First-principles data

[mBEEF] BaScAuTe3 [P21/m]: hole effective mass m_h* harmonically averaged over directions = 0.362 m_e